Task: estimate the DFT-PBEsol result for ZrTa2N [P4/nmm].
Answer: shear modulus 86 GPa and Young's modulus 227 GPa

Q: What does DFT (r2SCAN) give for cubic ZnMn2Se4 [Fd-3m]?
A: The energy of the cheapest swap of two unlike atoms is 0.66 eV.

Q: What does r2SCAN+rVV10 give for trigonal Co2PdTe6 [P-31m]?
A: The shear modulus is 24 GPa and the Young's modulus is 63 GPa.

Task: estimate the DFT (r2SCAN) result for triclinic Bi8CuAl7(BO3)16 [P1].
Answer: shear modulus 20 GPa and Young's modulus 48 GPa